First-principles data

According to r²SCAN+U, hexagonal LuMnO3 (space group P6_3cm) has a magnetization M of 0.27 μB per atom.

At the DFT (r2SCAN) level, SrMg2Ag2Sn2 (space group R-3m) shows a 11 component of the elastic stiffness tensor in Voigt notation of 111 GPa, a 12 component of the elastic stiffness tensor in Voigt notation of 31.9 GPa, a 13 component of the elastic stiffness tensor in Voigt notation of 20.2 GPa, a 33 component of the elastic stiffness tensor in Voigt notation of 78.0 GPa, a 44 component of the elastic stiffness tensor in Voigt notation of 21.5 GPa and a 14 component of the elastic stiffness tensor in Voigt notation of 14.0 GPa.

At the r²SCAN+rVV10 level, monoclinic Ba2ThMg2Bi4 (space group C2/m) shows a m_h* (∥ c) of 0.15 m0, a m_h* along b of 0.49 m0 and an effective hole mass m_h along the reciprocal axis a* of 2.1 m0.

According to DFT (r2SCAN), La2Ni5Pt5 (space group Pmmm) has an average Bader volume of La of 19.6 Å3, an average Bader volume of Ni of 13.0 Å3 and an average Bader volume of Pt of 19.0 Å3.

According to r²SCAN with spin–orbit coupling, YCl3·6H2O (space group P2/c) has a r2SCAN-calculated gap including spin-orbit effects of 6.15 eV.

At the DFT (r2SCAN) level, cubic Ba4Bi3ZnO12 (space group Im-3m) (remark: metallic, and in good metals electrons carry most of the heat) shows a ratio of bulk modulus to shear modulus of 1.75, a longitudinal elastic wave velocity (v_l) of 5.26 km s⁻¹, a speed of sound (transverse waves) of 3.00 km s⁻¹, a Debye velocity of 3.33 km s⁻¹, a Debye temperature θ_D of 399 K and a minimum lattice thermal conductivity κ_min of 1.0 W/mK.

According to DFT (r2SCAN), tetragonal SrAg2O2 (space group I4_1/amd) has a ratio of bulk modulus to shear modulus of 3.54, a longitudinal elastic wave velocity (v_l) of 3.94 km s⁻¹, a speed of sound (transverse waves) of 1.79 km s⁻¹, a Debye velocity of 2.01 km s⁻¹, a Debye temperature θ_D of 235 K and a minimum lattice thermal conductivity κ_min of 0.64 W/mK.

According to DFT (r2SCAN), tetragonal ordered IrIn0.2Ga0.8 (space group P4/mmm) has an ε_2 at 3 eV excluding the intraband (Drude) term of 12 and an ε_2 at 5 eV excluding the intraband (Drude) term of 7.6.